Computed values

## RuPdP (space group F-43m), (110) surface, 9.8 Å film
optB88-vdW results
surface formation energy: 1.72 J/m2

## Sr2CaIr (space group Pnma), (010) surface, 9.7 Å film
PET-OMat-S (machine-learned potential) results
surface formation energy: 0.30 J/m2

## Zr3Ti2TaN6 (space group C2/m), (010) surface, 4.7 Å film
hybrid DFT (HSE06) results
remark: doubtful: it includes the strain energy of another functional's geometry
surface formation energy: 2.68 J/m2

## BiF3 (space group P-3c1), (0001) surface, 10.7 Å film
HISS results
remark: doubtful: it includes the strain energy of another functional's geometry
surface formation energy: 0.28 J/m2

## Sc₃ZnGa₃Ge₂ (space group P-62m, No. 189), (10-10) slab, 17.6 Å film
hybrid DFT (HSE06) results
remark: doubtful: it includes the strain energy of another functional's geometry
surface formation energy: 1.02 J/m2

## Zr₅Ga₃ (space group I4/mcm, No. 140), (101) slab, 4.8 Å film
DFT-PBEsol results
surface formation energy: 1.77 J/m2

## Ti₄SiC₂Sb (space group P-6m2, No. 187), (11-20) slab, 7.8 Å film
HSE12 results
remark: doubtful: it includes the strain energy of another functional's geometry
surface formation energy: 1.97 J/m2

## Ti₄VGe₃ (space group I4/mcm, No. 140), (100) slab, 9.9 Å film
DFT (r2SCAN) results
surface formation energy: 2.19 J/m2